Calculated properties

[r2SCAN on r2SCAN+rVV10 geometries] (Al_Hf, V_O) defect pair at the 180° domain wall parallel to (010) in the polar orthorhombic Pca2₁ phase of Hf0.5Zr0.5O2, tetragonal pattern maintained, in-register polar layers, cation planes alternating along the c axis, defect charge +1, sites (0, 0, 0) and (0.25, -0.25, -0.25) in nonpolar parent coordinates, O site with CN = 3, DW area per defect 53 Å² (remark: not checked against measurements; the wall slides freely from some places; the wall is held partway through a step, so it depends on the defects' spacing; uncorrected for its images' field, which can attract the wall): defect binding energy at the domain wall, where positive values favour binding = 0.316 eV
[PBEsol on r2SCAN+rVV10 geometries] Li_Zn at the 180° (11-20) domain wall in wurtzite ZnO, armchair-oriented inversion boundary, net defect charge -1 e, 116 Å² of interface per defect (remark: not checked against measurements; uncorrected for its images' field, which can attract the wall): defect binding energy at the domain wall, where positive values favour binding = 0.016 eV, magnitude of the defect energy difference between the two domains = 0.001 eV
[HSE06 on r2SCAN+rVV10 geometries] tantalum substituted for niobium at the 180° domain wall on the (11-20) plane of LiNbO3 (space group R3c), Y domain wall, defect in charge state 0 at fractional (0, 0, 0) of the non-polar rhombohedral parent cell, 82 Å² of wall area per defect (remark: not checked against measurements): defect binding energy at the domain wall, where positive values favour binding = 0.046 eV, magnitude of the defect energy difference between the two domains = 0.000 eV
[HSE06 on r2SCAN+rVV10 geometries] Hf on the Zr sublattice at the 180° domain boundary on (010) in polar orthorhombic Hf0.5Zr0.5O2 (Pca2_1, No. 29), tetragonal pattern continued through the wall, zero offset of the polar layers, cation order of alternating c planes, one defect (q = 0) per 53 Å² of wall, located at (0.5, 0, 0.5) in the cell of the nonpolar parent (remark: not checked against measurements): defect binding energy at the domain wall, where positive values favour binding = -0.002 eV, magnitude of the defect energy difference between the two domains = 0.002 eV